DFT results

According to r²SCAN on HSE06 geometries, the Ni_Si defect in β-SiC (3C polytype, charge -1, spin 3/2, about Td symmetry, nucleus: Ni with 4 C at 1.98 Å, part of the defect and with the most spin) (remark: transition-metal guests' couplings missed their lab check; the orbital term is left out, and may be large) has a dipolar hyperfine parameter T for ⁶¹Ni (A_∥ = A_iso + 2T) of 0.00 MHz.